With r2SCAN, we obtain for the 193Ir Mössbauer spectrum of Mg6IrPt5 [Cmmm] a quadrupolar splitting for Ir of 2.62 mm/s, a Vzz at the Ir nucleus of 16.9 ×10²¹ V/m² and an asymmetry parameter of the electric field gradient at Ir of 0.14. With r2SCAN, we obtain for the 193Ir nuclear gamma resonance (NGR) spectrum of IrTi2 [I4/mmm, tetragonal] a quadrupolar splitting for Ir of -1.70 mm/s, a Vzz at the Ir nucleus of -11.0 ×10²¹ V/m² and an asymmetry parameter of the electric field gradient at Ir of 0.00. With r2SCAN, we obtain for the 197Au Mössbauer spectrum of Au2InAl [R-3m] a quadrupolar splitting for Au of -1.68 mm/s, a Vzz at the Au nucleus of -15.8 ×10²¹ V/m² and an asymmetry parameter of the electric field gradient at Au of 0.00. Calculations on the 197Au Mössbauer spectrum of YMg2Au [Cmcm] with r2SCAN yield a quadrupolar splitting for Au of 0.74 mm/s, a Vzz at the Au nucleus of 6.83 ×10²¹ V/m² and an asymmetry parameter of the electric field gradient at Au of 0.33. Calculations on the 193Ir nuclear gamma resonance (NGR) spectrum of Co2IrPa [P4/mmm, tetragonal] with r2SCAN yield a quadrupolar splitting for Ir of -3.24 mm/s, a Vzz at the Ir nucleus of -21.0 ×10²¹ V/m² and an asymmetry parameter of the electric field gradient at Ir of 0.00. With r2SCAN, we obtain for the 197Au Mössbauer spectrum of La3Au2Ge2 [C2/m] a quadrupolar splitting for Au of 3.87 mm/s, a Vzz at the Au nucleus of 35.7 ×10²¹ V/m² and an asymmetry parameter of the electric field gradient at Au of 0.36. Calculations on the 197Au nuclear gamma resonance (NGR) spectrum of AuRbS3Zr [P21/m, monoclinic] with r2SCAN+rVV10 yield a quadrupolar splitting for Au of 2.51 mm/s, a Vzz at the Au nucleus of 23.6 ×10²¹ V/m² and an asymmetry parameter of the electric field gradient at Au of 0.10. With r2SCAN, we obtain for the 197Au nuclear gamma resonance (NGR) spectrum of AuRhScZr [P4mm, tetragonal] a quadrupolar splitting for Au of -0.98 mm/s, a Vzz at the Au nucleus of -9.22 ×10²¹ V/m² and an asymmetry parameter of the electric field gradient at Au of 0.00. With r2SCAN, we obtain for the 197Au Mössbauer spectrum of Sr3Au2Al4 [C2/m] a quadrupolar splitting for Au of 4.11 mm/s, a Vzz at the Au nucleus of 38.0 ×10²¹ V/m² and an asymmetry parameter of the electric field gradient at Au of 0.35. Calculations on the 193Ir nuclear gamma resonance (NGR) spectrum of AlCrIrRu [F-43m, cubic] with r2SCAN yield a quadrupolar splitting for Ir of -0.13 mm/s, a Vzz at the Ir nucleus of -0.79 ×10²¹ V/m² and an asymmetry parameter of the electric field gradient at Ir of 0.69. With r2SCAN, we obtain for the 193Ir Mössbauer spectrum of HoIrGe2 [Immm] a quadrupolar splitting for Ir of -2.52 mm/s, a Vzz at the Ir nucleus of -15.1 ×10²¹ V/m² and an asymmetry parameter of the electric field gradient at Ir of 0.72. Calculations on the 197Au nuclear gamma resonance (NGR) spectrum of AuGePd6 [P4/mmm, tetragonal] with r2SCAN yield a quadrupolar splitting for Au of 0.49 mm/s, a Vzz at the Au nucleus of 4.60 ×10²¹ V/m² and an asymmetry parameter of the electric field gradient at Au of 0.00. With r2SCAN, we obtain for the 197Au Mössbauer spectrum of Sc5Fe2Au [I4/mcm] a quadrupolar splitting for Au of 0.42 mm/s, a Vzz at the Au nucleus of 3.97 ×10²¹ V/m² and an asymmetry parameter of the electric field gradient at Au of 0.00. Calculations on the 193Ir nuclear gamma resonance (NGR) spectrum of AlIrLaZn [R3m, rhombohedral] with r2SCAN yield a quadrupolar splitting for Ir of 5.26 mm/s, a Vzz at the Ir nucleus of 34.1 ×10²¹ V/m² and an asymmetry parameter of the electric field gradient at Ir of 0.00. With r2SCAN, we obtain for the 119Sn nuclear gamma resonance (NGR) spectrum of AgBa4Sn [C2/c, monoclinic] a quadrupolar splitting for Sn of -0.56 mm/s, a Vzz at the Sn nucleus of 6.68 ×10²¹ V/m² and an asymmetry parameter of the electric field gradient at Sn of 0.20. With r2SCAN, we obtain for the 193Ir nuclear gamma resonance (NGR) spectrum of Cu2IrNa3O6 [C2/m, monoclinic] a quadrupolar splitting for Ir of -2.46 mm/s, a Vzz at the Ir nucleus of -15.7 ×10²¹ V/m² and an asymmetry parameter of the electric field gradient at Ir of 0.28.